Calculated properties

CaPb2SnTe4 (space group P2/m), +2.4% strain along the [001] axis, no transverse cell relaxation / PET-OMat-S (machine-learned potential) (remark: without LO-TO splitting) / highest-frequency Γ mode without LO–TO splitting 153 cm-1
IrGa (space group Pnma) / HSE06 / calculated band gap 0.0 eV
Ga3AlP4 (space group P-4m2), biaxial ε∥ = -1.5%, (001) plane / DD-r2SCANH / calculated Eg (direct) 2.430 eV
Pb4Cd2S3Se3 (space group C2/m) / r²SCAN / lowest optical phonon frequency at Γ (imaginary shown as negative) -40.61 cm-1
Sc3Zr (space group P4/mmm) / PET-OMat-S (machine-learned potential) / Hill-averaged shear modulus GH 22.55 GPa / E_VRH 59.75 GPa / C11 96.16 GPa / C12 27.79 GPa / C13 47.54 GPa / C33 74.06 GPa
Mg2Pb4Se5Te (space group P3m1) / HSE06 / electron effective mass 0.47 m_0
TaNbAs4 (space group Cm), +1.5% uniaxial strain along [001] / WC / strain energy 2.894 meV per atom / uniaxial normal stress (compression negative) 3.581 GPa
Pt3SeS3Te2 (space group P3m1), biaxial ε∥ = +2.4%, (0001) plane / r2SCAN+D3(BJ) (remark: without LO-TO splitting) / highest-frequency Γ mode without LO–TO splitting 296 cm-1
CdIr2Sn2 (space group P-3m1), +3% biaxial strain in the (0001) plane, other dimensions held / HSE06 / lowest optical phonon frequency at Γ (imaginary shown as negative) 61.39 cm-1
KHBr2 (space group R-3m), on the lattice of KHCl2 / r2SCAN+D3(BJ) / lowest optical phonon frequency at Γ (imaginary shown as negative) 79.68 cm-1 / ε∞ (isotropic average) 2.531 / orientationally averaged refractive index in the long-wavelength limit 1.591 / signed birefringence (nε − nω) 0.266
Sc2SiAl (space group Pmma) / PBEsol / ΘD (elastic) 485.0 K
Mg2CdZn2Se5 (space group R3m) / LAK (remark: doubtful: it includes the strain energy of another functional's geometry) / heat of formation -1.1 eV/atom
BaPtSO6 (space group P312) / HSE06 / calculated Eg (direct) 3.841 eV
Pb4SSeTe2 (space group R-3m) / r2SCAN+rVV10 / calculated band gap 0.8 eV
Rb4RuO4 (space group C2/m), under +2.25% shear between [100] and [010] / WC / maximum site-projected spin moment 1.253 Bohr magnetons
TaWMo2C4 (space group P2/m) / PET-OMat-S (machine-learned potential) / lowest optical phonon frequency at Γ (imaginary shown as negative) -183.9 cm-1